Relaxed structures from a DFT study of interstitial In near the interface of amorphous SiO2 on amorphous InGaZnO4 (model 2)

They can include metastable forms and reference structures, such as a clean host or a free molecule. Learned potentials proposed many of the starting structures, and made any amorphous part.

A periodic cell (Ga40In41O300Si70Zn40, charge +2, net moment 1 μB), relaxed in HSE06:
491
Lattice="11 11 0 -11 11 0 0 0 26.7144" pbc="T T T"
In -2.633 5.705 0.066
In 0.005 9.031 0.063
O -7.474 9.059 0.124
O 3.535 9.066 0.111
O -4.043 12.41 0.146
O 6.951 12.425 0.141
In -2.648 16.701 0.065
In -0.007 20.04 0.064
Zn -1.984 12.143 0.2
Zn 9.008 12.148 0.208
O -3.78 14.905 0.544
Zn -0.283 3.502 0.621
O -3.778 3.917 0.556
Zn -0.285 14.507 0.61
O -4.269 6.871 0.739
O 6.724 6.882 0.74
O -4.19 9.435 0.905
O 6.808 9.444 0.923
Zn -5.131 11.093 0.912
Zn 5.87 11.106 0.907
O -1.247 10.545 0.975
O 9.742 10.55 0.984
Ga -8.459 10.527 1.095
Ga 2.553 10.528 1.089
Zn 2.699 7.579 1.22
Zn 2.684 18.572 1.22
O -1.216 7.843 1.332
O -1.217 18.848 1.338
Zn 2.339 2.571 1.737
O 3.986 6.27 1.732
Zn 2.346 13.579 1.715
O 3.984 17.265 1.711
O -1.492 2.394 1.766
O 1.482 9.175 1.807
O -6.773 11.026 1.787
O 4.238 11.017 1.795
O -1.487 13.391 1.755
O 1.463 20.176 1.81
O 0.989 4.077 2.037
O 0.988 15.081 2.027
O -1.935 5.33 2.081
O 1.64 11.861 2.139
O -1.938 16.33 2.065
In -2.486 9.226 2.245
O -9.37 11.854 2.157
Zn -0.268 6.538 2.333
In 8.517 9.228 2.256
Zn -0.262 17.53 2.315
Zn -0.438 0.746 2.422
Zn -0.435 11.742 2.414
In -3.091 3.438 2.596
In -5.245 6.647 2.589
In 5.754 6.666 2.598
In -3.089 14.431 2.586
O 1.506 6.834 2.957
O -7.513 14.341 3.021
O 3.49 14.337 3.008
O 1.507 17.833 2.955
In 2.863 5.273 3.206
In 2.87 16.271 3.192
O -4.385 13.034 3.392
O 6.615 13.03 3.396
O -3.523 7.645 3.455
O 7.477 7.651 3.458
Ga -6.442 10.275 3.463
Ga 4.572 10.27 3.473
O -2.066 10.802 3.526
O 8.946 10.807 3.535
Ga 1.656 8.591 3.625
Ga 1.63 19.596 3.628
O -4.225 5.076 3.664
O -7.475 8.776 3.735
O 3.551 8.761 3.739
O -4.228 16.085 3.655
In 0.086 3.619 3.83
Ga -2.493 5.994 3.817
O -4.649 10.198 3.77
O 6.362 10.199 3.805
In 0.095 14.607 3.823
Ga -2.491 16.994 3.8
Zn -6.181 13.407 4.019
Zn 4.816 13.409 4.028
O 0.163 1.646 4.246
Zn -9.087 11.816 4.242
Zn 1.927 11.807 4.211
O 0.175 12.634 4.232
O -1.837 4.053 4.4
O 4.455 6.266 4.449
O -0.917 6.706 4.429
Ga -3.629 11.663 4.393
Ga 7.394 11.667 4.381
O -1.833 15.052 4.373
O 4.461 17.272 4.416
O -0.922 17.715 4.417
O -7.144 11.635 4.494
O 3.865 11.629 4.497
O 0.939 10 4.609
O 0.919 21.006 4.628
O 1.546 4.648 5.106
Zn -4.114 8.69 5.107
Zn 6.887 8.689 5.129
Zn -0.906 11.095 5.125
Zn 10.101 11.111 5.146
O 1.541 15.653 5.102
Ga -5.245 16.159 5.332
Ga 5.751 16.155 5.34
Ga -7.278 7.728 5.437
Ga 3.726 7.724 5.474
O 1.801 7.781 5.566
O -2.383 12.323 5.634
O 8.608 12.328 5.649
O -6.41 14.657 5.616
O 4.58 14.676 5.598
O 1.785 18.786 5.56
O -5.969 9.017 5.974
O 5.023 9.02 6.002
Ga 2.781 3.606 6.119
In 0.263 6.348 6.111
O -2.7 9.555 6.124
O 8.314 9.56 6.132
Ga 2.788 14.631 6.123
In 0.265 17.337 6.086
O -4.348 6.718 6.163
O 6.662 6.758 6.166
O -4.844 11.969 6.249
O 6.14 11.983 6.316
O -8.639 12.803 6.295
O 2.398 12.818 6.285
In -1.982 3.233 6.391
O -3.95 4.221 6.446
In -1.998 14.228 6.363
O -3.939 15.249 6.41
Ga 1.106 9.475 6.454
In -6.695 11.077 6.501
In 4.286 11.093 6.52
Ga 1.11 20.479 6.469
O -0.002 10.958 6.899
O -0.007 21.961 6.938
O 3.955 17.694 7.013
O -1.428 5.309 7.121
O 3.958 6.699 7.077
O -1.43 16.298 7.086
Zn -4.873 13.706 7.236
Ga -3.252 5.78 7.347
O -8.299 9.908 7.274
O 2.691 9.902 7.287
Zn -3.163 11.368 7.265
Zn 7.826 11.375 7.271
Zn 6.164 13.692 7.329
O -0.139 13.978 7.325
Ga -3.233 16.81 7.311
Ga 0.885 1.487 7.41
O -0.143 3.001 7.41
Ga 0.9 12.472 7.35
Zn -5.451 7.752 7.485
Zn 5.551 7.755 7.513
O -0.119 8.328 7.465
O -0.089 19.333 7.512
Ga -1.945 8.823 7.585
Ga -1.892 19.865 7.581
O 2.804 4.084 7.887
O 2.81 15.123 7.892
O -2.988 13.276 8.104
O 8.061 13.271 8.14
O 1.094 6.121 8.206
O 1.058 17.101 8.202
Ga 2.976 16.955 8.336
Ga 2.968 5.892 8.355
O -2.772 7.377 8.368
O -2.644 18.395 8.398
Zn -0.001 15.468 8.519
Zn -0.038 4.536 8.595
O -6.587 11.638 8.593
O 4.393 11.634 8.633
O -2.642 10.099 8.794
O 8.392 10.126 8.797
Zn -7.683 13.48 8.875
Zn 3.319 13.504 8.865
O 1.641 12.448 9.041
O -5.577 14.082 9.002
O -3.929 16.393 9.041
O -3.778 5.223 9.119
O -5.59 8.733 9.065
O 5.448 8.757 9.083
O -9.373 12.436 9.105
O 5.4 14.052 9.087
Ga 0.67 7.838 9.241
In -7.443 9.729 9.158
In 3.562 9.726 9.178
Ga 0.671 18.766 9.269
O 2.585 18.742 9.541
O 2.572 7.831 9.661
O 4.235 16.785 9.746
Ga -2.367 2.728 9.794
Ga -2.25 6.185 9.822
Ga -2.465 13.686 9.786
Ga -2.363 17.173 9.825
O 4.072 5.721 9.865
Ga -5.397 15.668 9.902
Ga 5.673 15.652 9.947
Zn -1.195 10.574 10.031
Zn 9.858 10.589 10.011
O -1.466 4.397 10.145
O 0.47 9.575 10.088
O -1.102 12.515 10.117
O -1.617 15.41 10.061
O 0.432 20.467 10.14
O -1.049 1.51 10.231
O -0.65 7.079 10.253
In -3.964 8.968 10.283
In 7.095 8.996 10.252
In -5.705 12.369 10.393
Ga 0.619 12.987 10.425
Ga 0.69 2.008 10.548
In 5.201 12.352 10.475
O -0.561 17.892 10.466
O 0.967 14.853 10.56
O 1.066 3.799 10.904
O -7.277 13.673 10.85
O 3.628 13.684 10.913
O -7.544 10.583 11.04
Ga 3.776 18.105 11.045
O 3.504 10.618 11.087
O -3.665 13.128 11.116
O 7.39 13.212 11.105
Ga 3.635 7.108 11.164
O -3.077 7.152 11.177
O -3.075 18.161 11.216
O -4.929 10.64 11.297
O 6.127 10.649 11.309
O 8.74 9.737 11.529
O -2.299 9.762 11.544
Ga 2.544 14.963 11.532
Zn -0.295 16.06 11.456
Ga 2.768 3.944 11.671
O -5.031 15.754 11.724
O 5.291 7.832 11.849
O -5.645 7.876 11.82
In -9.43 10.107 11.759
In 1.576 10.121 11.752
O 5.901 15.778 11.834
Zn -0.375 4.709 11.934
O 0.832 12.084 11.981
O 0.905 1.084 12.116
O 3.06 16.668 12.136
In -1.315 7.99 12.241
O -8.223 8.271 12.228
O 2.958 5.726 12.287
In 7.712 11.47 12.336
In -1.316 18.963 12.303
O 2.739 8.367 12.419
In -3.412 11.376 12.473
In -6.574 9.642 12.682
In 4.516 9.64 12.661
Zn -4.116 14.358 12.675
Zn 7.034 14.394 12.689
In -4.337 17.416 12.748
In -4.203 6.5 12.782
O -0.202 6.354 12.85
O 0.053 17.005 13.073
Zn 1.72 18.004 13.147
Zn 1.474 7.082 13.251
O 0.273 9.117 13.329
O 2.098 14.587 13.289
O 0.297 19.941 13.287
O 2.638 3.426 13.437
O 6.139 12.828 13.39
O -4.813 12.815 13.544
O -0.625 3.448 13.617
O -2.869 4.726 13.578
O -2.883 15.553 13.631
In 4.316 15.594 13.629
O -8.648 10.434 13.802
O -2.745 18.418 13.835
In 1 2.104 13.879
O -2.794 7.654 13.859
O 2.17 10.816 13.887
O 8.878 11.611 13.906
In 1.105 12.755 13.893
O -2.204 11.585 14.026
O -0.619 14.185 14.073
O -5.482 10.464 14.171
O 5.371 10.535 14.244
In 3.445 5.079 14.308
O 5.279 6.194 14.389
O -5.573 6.283 14.367
Si 1.072 20.781 14.501
Si -1.77 4.07 14.613
Si 1.014 9.903 14.551
Si 5.502 12.071 14.689
Si -1.94 14.861 14.74
In 0.83 15.693 14.669
Si -5.451 11.959 14.772
O -10.908 10.981 15.014
O 2.176 6.513 15.121
O 4.047 12.749 15.075
O 2.018 17.357 15.148
Si 9.46 10.88 15.179
O 0.033 11.06 15.167
O -6.9 12.543 15.21
O 9.033 9.337 15.339
Si -1.602 10.912 15.322
Si -2.895 8.074 15.421
Si -2.813 18.987 15.356
O -2.62 2.972 15.459
O -7.094 8.106 15.501
O 4.049 8.225 15.61
O -1.979 9.38 15.57
O 1.653 13.883 15.639
O 1.622 2.476 15.732
Si 5.303 7.213 15.684
Si -5.721 7.26 15.667
O 6.613 8.121 15.702
O 1.482 8.942 15.736
O -2.874 13.992 15.701
O -1.087 4.997 15.77
O -4.477 8.264 15.752
O -1.1 15.889 15.842
O 1.37 19.815 15.75
O 6.467 12.262 15.985
Si 2.547 7.787 16.071
O -4.538 12.042 16.123
Si 3.182 13.628 16.121
Si 2.444 18.655 16.06
O 3.869 3.984 16.182
Si -7.857 13.415 16.152
O 3.953 15.079 16.21
O -2.396 7.036 16.528
O 9.015 11.638 16.516
Si 7.91 12.814 16.483
O -2.23 18.059 16.521
O -1.961 11.713 16.663
Si -3.195 12.737 16.674
O 5.117 6.209 16.934
O -5.85 6.309 16.96
Si -1.583 5.779 17.108
Si -1.625 16.739 17.185
Si 4.729 15.835 17.443
Si 4.634 4.758 17.452
O 3.054 12.915 17.537
O 2.576 7.56 17.646
O 2.548 18.462 17.639
O -7.841 12.944 17.677
O 6.02 15.011 17.848
O -5.11 14.916 17.921
O -2.54 4.886 18.039
O 7.88 13.319 18.011
O -2.706 15.88 17.98
O -0.419 6.303 18.099
O -3.239 13.264 18.191
O -0.448 17.152 18.192
O 0.753 0.774 18.416
O 0.714 11.82 18.39
Si -3.555 3.763 18.564
Si -3.665 14.749 18.625
O 3.609 4.892 18.657
Si 2 12.784 18.747
O 3.715 15.862 18.672
Si -8.98 12.758 18.804
Si 2.588 7.954 19.216
O -1.115 9.795 19.248
O 1.425 14.213 19.235
Si 2.591 18.902 19.202
O 1.412 3.175 19.272
O -1.119 20.762 19.262
O -8.006 9.443 19.424
O 3.009 9.486 19.458
Si 10.868 11.036 19.572
Si -0.149 11.08 19.563
Si -0.137 6.591 19.68
O 1.14 7.566 19.781
Si -0.127 17.542 19.756
O 1.143 18.52 19.778
O 2.925 12.106 19.884
O 3.651 7.078 20.037
O -8.098 12.061 19.969
O 3.661 18.05 20.037
O -3.654 3.777 20.164
Si 3.774 5.486 20.168
O -3.665 14.865 20.215
Si 3.837 16.462 20.177
O -1.086 12.158 20.344
O -1.056 1.125 20.354
O 0.117 5.165 20.425
O -1.302 7.451 20.418
Si -8.425 10.58 20.514
Si 2.583 10.655 20.502
O 0.152 16.139 20.523
O -1.296 18.423 20.454
Si 1.241 4.012 20.648
Si -1.697 9.011 20.591
O -10.021 10.484 20.623
O 0.987 10.574 20.611
Si -1.696 19.99 20.614
O 5.229 5.251 20.742
Si 1.294 14.986 20.659
O 5.288 16.252 20.77
O 2.624 4.773 21.032
O 7.715 9.048 20.965
O -3.283 9.073 20.955
O 2.683 15.734 21.029
Si 6.5 15.41 21.392
Si -4.553 15.473 21.425
O 0.958 2.912 21.795
O -1.156 10.001 21.814
O 9.837 9.981 21.836
Si -1.598 11.606 21.789
Si 9.408 11.591 21.796
O 1.02 13.85 21.77
O 3.226 10.571 21.947
O -3.214 11.549 21.908
O 7.789 11.537 21.89
O -7.779 10.437 21.955
O -3.619 5.423 22.246
Si -3.732 10.02 22.225
Si 7.258 10.015 22.218
O -5.319 9.881 22.318
O 5.667 9.89 22.291
O 5.85 14.224 22.265
O -5.178 14.274 22.288
O -3.696 16.512 22.272
O -0.955 1.523 22.941
O -0.942 12.529 22.93
Si -6.583 10.595 23.005
Si 4.422 10.613 23.006
Si 0.459 2.282 23.188
Si 0.478 13.272 23.172
O -1.357 4.994 23.413
O -2.197 7.392 23.358
O -6.147 12.1 23.369
O 4.903 12.084 23.446
O -1.408 15.992 23.408
O -2.185 18.407 23.38
Si -2.728 5.863 23.513
Si -2.758 16.893 23.526
Si -5.726 13.621 23.634
Si 5.305 13.623 23.637
O -3.123 9.729 23.706
O 7.851 9.732 23.708
O -9.618 12.231 24.028
O 1.395 12.235 24.029
O -7.076 14.348 24.206
O 3.946 14.355 24.186
O 0.469 14.499 24.202
O 0.472 3.48 24.254
O 0.956 6 24.301
O 3.89 9.863 24.318
O 0.917 17.017 24.29
Si -2.119 8.644 24.381
O -7.082 9.899 24.36
Si -2.125 19.669 24.39
Si -0.212 4.899 24.518
Si -0.241 15.9 24.494
O 3.245 7.32 24.81
O -0.68 9.13 24.846
O -4.571 13.8 24.767
O 6.454 13.838 24.767
O 3.205 18.352 24.791
O -0.691 20.173 24.848
O -3.447 5.614 24.905
O -3.478 16.639 24.916
Si 2.073 6.37 25.406
Si -6.994 8.647 25.361
Si 4.017 8.644 25.352
Si 2.047 17.382 25.387
O -5.419 8.287 25.465
O 5.6 8.324 25.46
Si 1.198 1.277 25.653
Si 3.45 3.518 25.735
Si 1.208 12.282 25.651
Si 3.457 14.534 25.71
O -2.832 8.158 25.784
O 8.175 8.18 25.798
O 2.764 4.96 25.945
O 2.757 15.973 25.902
O -0.79 15.9 26.04
O -0.77 4.914 26.061
O -0.22 1.83 26.194
O -0.213 12.839 26.179
O 2.361 2.371 26.272
O -9.467 10.821 26.262
O 1.543 10.827 26.259
O 2.369 13.386 26.255
Si -4.659 13.868 26.385
Si 6.347 13.89 26.384
Si -4.249 8.211 26.541
O 1.328 7.155 26.602
Si 6.756 8.227 26.55
O 1.31 18.151 26.6
O -6.258 14.155 26.688
O 4.745 14.18 26.672

A periodic cell (Ga40In41O300Si70Zn40, charge +1), relaxed in HSE06:
491
Lattice="11 11 0 -11 11 0 0 0 26.7144" pbc="T T T"
In -2.639 5.711 0.072
In 0.007 9.035 0.07
O -7.476 9.051 0.137
O 3.522 9.071 0.069
O -4.043 12.417 0.149
O 6.955 12.432 0.14
In -2.64 16.717 0.079
In -0.015 20.043 0.062
Zn 9.008 12.147 0.218
Zn -1.982 12.155 0.2
O -3.782 14.912 0.544
Zn -0.285 3.503 0.627
O -3.782 3.924 0.566
Zn -0.282 14.518 0.619
O -4.288 6.872 0.733
O 6.711 6.889 0.728
O -4.182 9.443 0.898
O 6.8 9.446 0.922
Zn -5.125 11.102 0.927
Zn 5.879 11.115 0.908
O 9.737 10.547 0.991
O -1.245 10.556 0.973
Ga -8.461 10.52 1.109
Ga 2.561 10.525 1.065
Zn 2.71 7.577 1.202
Zn 2.672 18.561 1.224
O -1.212 7.862 1.348
O -1.235 18.838 1.316
O 3.993 6.272 1.726
Zn 2.353 13.579 1.716
O 3.977 17.249 1.697
O -1.493 2.392 1.768
Zn 2.335 2.56 1.753
O 1.498 9.171 1.79
O -6.771 11.028 1.79
O 4.243 11 1.78
O -1.486 13.395 1.75
O 1.45 20.172 1.813
O 0.991 4.068 2.037
O 0.995 15.068 2.037
O -1.929 5.338 2.076
O 1.647 11.856 2.111
O -1.935 16.33 2.063
O -9.367 11.844 2.171
Zn -0.271 6.546 2.342
In -2.487 9.249 2.253
In 8.51 9.225 2.26
Zn -0.267 17.55 2.325
Zn -0.438 0.739 2.437
Zn -0.436 11.752 2.414
In -3.084 3.439 2.605
In -5.254 6.645 2.583
In 5.761 6.662 2.599
In -3.082 14.433 2.593
O 1.512 6.829 2.942
O 1.514 17.836 2.94
O -7.501 14.344 3.008
O 3.511 14.331 2.998
In 2.871 5.272 3.202
In 2.866 16.262 3.187
O -3.52 7.654 3.434
O -4.379 13.044 3.405
O 6.627 13.02 3.392
O 7.484 7.645 3.455
Ga -6.427 10.283 3.467
Ga 4.588 10.252 3.459
O -2.066 10.831 3.529
O 8.951 10.798 3.545
Ga 1.673 8.58 3.609
Ga 1.639 19.595 3.633
O -4.216 5.079 3.651
O 3.568 8.745 3.72
O -7.46 8.778 3.714
O -4.221 16.085 3.658
In 0.091 3.62 3.835
Ga -2.494 6.006 3.811
O -4.63 10.222 3.761
O 6.377 10.19 3.792
In 0.109 14.598 3.849
Ga -2.481 16.984 3.809
Zn -6.177 13.417 4.023
Zn 4.83 13.4 4.019
O 0.16 1.646 4.243
Zn 1.946 11.774 4.162
O 0.205 12.618 4.221
Zn -9.082 11.822 4.273
O -1.833 4.055 4.397
O 4.465 6.263 4.445
O -0.913 6.708 4.423
Ga -3.627 11.692 4.439
Ga 7.393 11.662 4.399
O -1.821 15.063 4.371
O 4.476 17.272 4.393
O -0.91 17.737 4.387
O -7.127 11.637 4.505
O 3.879 11.617 4.47
O 0.962 9.986 4.588
O 0.928 21.008 4.628
O 1.55 4.653 5.098
Zn -4.079 8.71 5.086
Zn 6.893 8.682 5.131
Zn -0.913 11.095 5.121
O 1.581 15.645 5.072
Zn 10.106 11.103 5.154
Ga -5.238 16.159 5.342
Ga 5.767 16.168 5.333
Ga -7.256 7.735 5.414
Ga 3.738 7.72 5.469
O 1.809 18.787 5.544
O 1.814 7.769 5.553
O -6.415 14.662 5.606
O 4.605 14.678 5.594
O 8.62 12.325 5.654
O -2.351 12.367 5.656
O -5.943 9.026 5.943
O 5.024 9.025 5.992
Ga 2.784 3.61 6.116
In 0.27 6.345 6.111
O -4.297 6.732 6.117
O -2.664 9.574 6.102
O 8.312 9.552 6.14
Ga 2.819 14.621 6.085
In 0.225 17.378 6.098
O 6.668 6.772 6.171
O -4.805 11.973 6.254
O 6.151 11.983 6.289
O -8.656 12.811 6.27
O 2.472 12.802 6.277
In -1.974 3.232 6.393
O -3.939 4.227 6.431
Ga 1.122 9.45 6.436
In -1.969 14.287 6.407
O -3.949 15.262 6.421
In -6.657 11.068 6.505
In 4.287 11.104 6.509
Ga 1.122 20.48 6.47
O 0.007 10.929 6.868
O 0.01 21.963 6.937
O -1.451 16.335 7.036
O 4.046 17.677 6.963
O -1.405 5.309 7.106
O 3.966 6.697 7.071
O -0.035 13.983 7.186
Ga -3.22 5.795 7.316
O -8.274 9.897 7.256
O 2.698 9.901 7.278
Zn -3.105 11.419 7.299
Zn 7.834 11.371 7.28
Ga 0.935 12.426 7.278
Zn -4.839 13.715 7.265
Zn 6.175 13.694 7.322
Ga -3.226 16.835 7.333
Ga 0.891 1.492 7.412
O -0.143 3.002 7.419
Zn -5.387 7.777 7.452
Zn 5.555 7.761 7.51
O -0.106 8.315 7.451
O -0.099 19.326 7.48
Ga -1.927 8.84 7.574
Ga -1.904 19.851 7.597
O 2.809 4.086 7.882
O 2.77 15.139 7.874
O -2.963 13.331 8.132
O 8.058 13.271 8.136
O 1.141 17.154 8.098
O 1.104 6.114 8.204
O -2.764 7.394 8.35
Ga 3.046 17.042 8.312
Ga 2.979 5.894 8.358
Zn 0.696 15.274 8.371
O -2.653 18.404 8.461
Zn -0.03 4.534 8.612
O -6.578 11.637 8.583
O 4.428 11.618 8.626
O -2.619 10.111 8.785
O 8.401 10.132 8.797
Zn -7.668 13.494 8.88
Zn 3.34 13.479 8.862
O -5.565 8.763 9.022
O 1.662 12.412 8.97
O -5.582 14.076 9.016
O -3.891 16.365 9.049
O -3.743 5.22 9.064
O 5.466 8.741 9.087
O -9.355 12.444 9.097
O 5.374 14.058 9.071
Ga 0.674 7.824 9.242
In -7.438 9.727 9.154
In 3.585 9.713 9.168
Ga 0.667 18.735 9.255
O 2.607 18.738 9.502
O 2.585 7.818 9.658
O 4.291 16.809 9.703
Ga -2.353 2.7 9.794
Ga -2.252 6.179 9.814
Ga -2.471 13.709 9.849
O 4.088 5.711 9.86
Ga -5.371 15.667 9.908
Ga 5.714 15.665 9.909
Ga -2.302 17.1 9.879
Zn 9.87 10.558 10.023
O -1.099 12.513 10.02
O -1.468 4.377 10.147
O 0.467 9.54 10.095
Zn -1.184 10.578 10.06
O 0.463 20.458 10.091
O -1.028 1.489 10.221
O -0.647 7.049 10.243
In 7.139 8.93 10.246
In -3.958 8.966 10.268
Ga 0.623 12.967 10.346
O 1.016 14.829 10.275
In -5.722 12.344 10.407
O -1.787 15.361 10.424
O -0.527 17.83 10.413
Ga 0.707 1.998 10.55
In 5.216 12.34 10.483
O 1.07 3.792 10.907
O -7.293 13.648 10.863
O 3.572 13.62 10.915
O -7.554 10.577 11.031
Ga 3.743 18.074 11.037
O 3.523 10.602 11.076
O -3.698 13.064 11.133
O 7.392 13.161 11.084
Ga 3.65 7.09 11.165
O -3.08 7.158 11.163
O -3.052 18.119 11.25
O -4.958 10.595 11.301
O 6.152 10.614 11.291
O 8.771 9.685 11.53
O -2.306 9.759 11.545
Ga 2.507 14.934 11.526
Zn -0.218 15.89 11.505
Ga 2.772 3.935 11.682
In -9.444 10.087 11.75
In 1.598 10.093 11.75
O -5.062 15.734 11.739
O 6.008 15.775 11.746
O -5.679 7.844 11.815
O 5.31 7.79 11.841
Zn -0.378 4.703 11.936
O 0.738 11.997 11.877
O 2.867 16.685 11.989
O 0.921 1.076 12.117
In -1.329 7.984 12.245
O -8.249 8.264 12.218
O 2.947 5.723 12.283
In 7.735 11.418 12.341
In -1.296 18.872 12.338
O 2.76 8.364 12.425
In -3.468 11.332 12.501
In 4.573 9.616 12.622
In -6.605 9.609 12.687
Zn -4.135 14.33 12.661
Zn 7.05 14.376 12.657
O -0.207 6.353 12.845
In -4.219 6.487 12.767
O 1.212 14.659 12.812
In -4.314 17.373 12.781
O -0.086 17.115 13.048
Zn 1.694 17.952 13.099
Zn 1.458 7.11 13.254
O 0.268 9.093 13.349
O 0.295 19.978 13.275
O 6.219 12.785 13.403
O 2.643 3.433 13.454
O -0.606 3.441 13.624
O -2.848 4.706 13.566
O -4.823 12.802 13.582
In 4.351 15.443 13.64
O -3.012 15.562 13.721
O -8.613 10.421 13.797
In 0.846 12.765 13.768
In 1.008 2.091 13.885
O -2.817 7.675 13.86
O 2.088 10.88 13.854
O 8.924 11.584 13.901
O -2.771 18.421 13.892
O -2.233 11.579 14.024
O -5.499 10.448 14.166
O 5.45 10.481 14.212
In 3.43 5.105 14.31
O -0.815 14.102 14.291
O -5.501 6.206 14.385
O 5.251 6.23 14.405
Si 1.102 20.769 14.49
Si -1.761 4.06 14.611
Si 0.987 9.935 14.551
In 0.663 15.713 14.585
Si 5.576 12.011 14.691
Si -5.481 11.935 14.789
Si -2.108 14.872 14.86
O -10.863 10.974 15.025
O 2.159 6.547 15.123
O 4.127 12.645 15.105
O 1.909 17.312 15.139
Si 9.505 10.869 15.185
O -0.025 11.064 15.176
O -6.924 12.539 15.217
Si -1.658 10.929 15.343
O 1.782 13.952 15.269
Si -2.933 8.075 15.427
O 9.043 9.34 15.382
Si -2.838 19.009 15.401
O -2.607 2.965 15.464
O -7.115 7.984 15.468
O -2.061 9.409 15.613
O 1.61 2.49 15.743
Si -5.719 7.176 15.664
Si 5.285 7.239 15.705
O 6.587 8.157 15.741
O 4.033 8.251 15.652
O 1.485 8.994 15.744
O 1.39 19.798 15.738
O -1.085 4.991 15.774
O -4.512 8.229 15.783
O -3.082 14.051 15.823
O -1.22 15.926 15.885
O 6.542 12.187 15.991
Si 3.183 13.592 15.998
Si 2.412 18.588 16.037
Si 2.525 7.818 16.079
O 3.859 3.996 16.189
O -4.593 11.976 16.164
Si -7.868 13.428 16.156
O 3.977 14.992 16.262
O -2.387 7.04 16.518
O 9.097 11.654 16.521
Si 7.959 12.797 16.49
O -2.299 18.1 16.612
O -2.005 11.773 16.662
Si -3.291 12.729 16.735
O 5.108 6.219 16.949
O -5.851 6.243 16.976
Si -1.593 5.777 17.103
Si -1.693 16.765 17.242
O 2.798 12.884 17.37
Si 4.612 4.773 17.463
Si 4.729 15.771 17.468
O 2.528 18.42 17.626
O 2.525 7.568 17.654
O -7.842 12.957 17.682
O 6.016 14.957 17.908
O -2.56 4.889 18.031
O 7.92 13.308 18.018
O -5.151 14.923 17.969
O -0.438 6.296 18.112
O -2.743 15.877 18.051
O -0.485 17.151 18.223
O -3.321 13.231 18.263
O 0.755 0.77 18.414
O 0.585 11.823 18.384
Si -3.539 3.743 18.577
O 3.577 4.918 18.662
Si 1.881 12.789 18.673
Si -3.709 14.738 18.671
O 3.702 15.809 18.689
Si -8.976 12.749 18.807
Si 2.55 7.963 19.223
O 1.349 14.22 19.208
Si 2.586 18.865 19.186
O 1.417 3.161 19.292
O -1.157 9.775 19.282
O -1.13 20.763 19.263
O -8 9.405 19.42
O 2.967 9.496 19.46
Si 10.869 11.03 19.566
Si -0.215 11.077 19.587
Si -0.159 6.58 19.692
O 1.109 7.568 19.802
O 2.872 12.122 19.764
Si -0.14 17.54 19.777
O 1.137 18.508 19.78
O 3.621 7.098 20.045
O -8.093 12.03 19.958
O 3.647 18.008 20.03
O -3.623 3.767 20.182
Si 3.752 5.505 20.173
Si 3.824 16.42 20.182
O -3.696 14.858 20.261
O -1.04 1.125 20.357
O 0.106 5.152 20.432
O -1.328 7.429 20.443
O -1.156 12.143 20.374
Si -8.425 10.548 20.501
Si 2.554 10.702 20.462
O 0.135 16.139 20.549
O -1.298 18.43 20.481
Si -1.725 8.988 20.625
O -10.021 10.457 20.607
O 0.959 10.614 20.615
Si 1.262 14.969 20.648
Si -1.7 19.996 20.618
Si 1.237 4.007 20.659
O 5.209 5.277 20.751
O 5.274 16.212 20.782
O 2.612 4.783 21.043
O -3.309 9.048 20.996
O 7.71 9.058 20.959
O 2.662 15.691 21.028
Si 6.502 15.387 21.396
Si -4.587 15.489 21.451
O 0.984 13.819 21.747
O 0.964 2.909 21.81
O -1.177 9.985 21.841
O 9.834 9.985 21.84
Si -1.635 11.588 21.826
Si 9.411 11.595 21.794
O 3.238 10.687 21.894
O 7.792 11.548 21.877
O -7.79 10.418 21.95
O -3.249 11.526 21.956
Si 7.248 10.03 22.204
O -3.636 5.412 22.258
O 5.655 9.915 22.256
Si -3.759 9.993 22.264
O 5.863 14.188 22.265
O -5.226 14.293 22.305
O -3.728 16.525 22.299
O -5.344 9.849 22.358
O -0.955 1.522 22.945
Si -6.61 10.586 23.016
Si 4.41 10.63 22.979
O -0.967 12.517 22.955
Si 0.46 2.277 23.199
Si 0.457 13.265 23.165
O -1.364 4.979 23.416
O -2.199 7.377 23.366
O -6.163 12.093 23.362
O -1.42 16.007 23.408
O -2.2 18.421 23.38
Si -2.735 5.848 23.519
O 4.913 12.069 23.5
Si -2.77 16.908 23.538
Si -5.751 13.615 23.646
Si 5.315 13.615 23.648
O -3.139 9.705 23.74
O 7.832 9.746 23.697
O -9.62 12.223 24.039
O 1.385 12.238 24.02
O 3.849 9.817 24.24
O -7.102 14.332 24.223
O 3.955 14.359 24.18
O 0.459 14.505 24.177
O 0.469 3.473 24.265
O 0.95 5.99 24.299
O 0.916 17.018 24.282
Si -2.12 8.623 24.396
O -7.117 9.907 24.376
Si -2.139 19.688 24.385
Si -0.219 4.891 24.522
Si -0.246 15.905 24.487
O 3.252 7.29 24.802
O -4.59 13.796 24.771
O 6.464 13.85 24.773
O 3.21 18.351 24.794
O -0.705 20.193 24.845
O -3.452 5.601 24.912
O -0.683 9.114 24.853
O -3.477 16.654 24.933
Si 4.008 8.635 25.315
Si 2.068 6.359 25.404
O 5.595 8.345 25.441
Si -7.001 8.651 25.371
Si 2.044 17.384 25.381
O -5.419 8.311 25.461
Si 1.204 12.287 25.644
Si 1.194 1.268 25.665
Si 3.458 14.535 25.703
Si 3.439 3.509 25.754
O -2.83 8.129 25.797
O 8.162 8.202 25.792
O 2.753 15.971 25.892
O 2.749 4.95 25.957
O -0.788 15.9 26.035
O -0.776 4.912 26.063
O -0.224 1.826 26.199
O 1.536 10.83 26.243
O -0.213 12.852 26.172
O 2.372 13.386 26.242
O 2.356 2.359 26.287
O -9.472 10.812 26.273
Si -4.662 13.874 26.391
Si 6.349 13.898 26.389
Si -4.253 8.215 26.543
Si 6.743 8.236 26.543
O 1.329 7.155 26.594
O 1.304 18.155 26.589
O -6.262 14.157 26.698
O 4.744 14.182 26.668
